At the RPBE level, a 2D sheet of Br2 Cr1 Ga1 S2 shows a maximum site-projected spin moment of 3.127 μ_B.